First-principles data

Compound	System	Theory	Remark	Result
short-circuited TaC(111)/Hf0.5Zr0.5O2(001)/TaC(111) capacitor with a polar Pca2_1 film and Ta-terminated electrodes	8 cation planes thick, ordered alloy, rock-salt TaC strained to fit the film, abrupt single-domain model, polarization counted from cubic fluorite, polarized from bottom to top, with one O moved from the film's outermost layer into the electrode at the bottom interface, one per 79 Å², neutral cell	r2SCAN+rVV10	not checked against measurements	distance from the emptied site to the nearest Zr (after relaxation) 2.69 Å; distance from the emptied site to the nearest Ta (after relaxation) 1.99 Å; distance from the emptied site to the nearest O (after relaxation) 2.37 Å; distance from the emptied site to the nearest Hf (after relaxation) 2.15 Å; distance from the emptied site to the nearest C (after relaxation) 2.61 Å; distance from the moved O to the nearest Ta (after relaxation) 2.04 Å
short-circuited TaN(111)/Hf0.5Zr0.5O2(001)/TaN(111) capacitor with a polar Pca2_1 film and Ta-terminated electrodes	8 cation planes thick, ordered alloy, rock-salt TaN strained to fit the film, abrupt single-domain model, polarization counted from cubic fluorite, polarized from bottom to top, with one O moved from the film's outermost layer into the electrode at the top interface, one per 79 Å², neutral cell	r2SCAN+rVV10	not checked against measurements; an electrode reconstructed; the defect may be spread over several sites	distance from the emptied site to the nearest Zr (after relaxation) 1.80 Å; distance from the emptied site to the nearest N (after relaxation) 2.73 Å; distance from the emptied site to the nearest Hf (after relaxation) 2.23 Å